DFT results

Crystal, Case, Functional, Remark, "log₁₀ of the reaction probability per gas-surface collision at 300 °C, without blocking by the layer"
the reaction HCHO* → HCO* + H* on Rh(111) precovered with 9.9 CO per nm², 1.01 nm² cell, harmonic transition-state theory on optB88-vdW//rev-vdW-DF2, "the same calculation in rev-vdW-DF2 missed its lab check on clean surfaces' barriers; the barrier may be too high, as the path starts above the reactants' lowest state; any barrier to entering the layer is left out", -2.6